DFT results

We ran HSE on H interstitial defect in the vicinity of the orthorhombic HfO2(100)/a-Al2O3 interface (6.3 Å into the orthorhombic HfO2 from interface 2, bonded to 1 O at charge +1, bonded to 2 Hf at charge -1) (remark: one site in one model; a metastable level; the H stays a proton, with its electrons on the stack's own atoms; its depth differs with its charge; this method missed its lab check; includes rebonding) and found that its optical charge transition level from 0 to +1 with respect to the VBM of orthorhombic-phase HfO2, positive upward is 3.86 eV, its reorganization energy in the final charge state, q = 0 → +1 is 1.84 eV and its mass-weighted structural difference between the equilibrium geometries in charge states +1 and 0 is 7.2 amu^½ Å.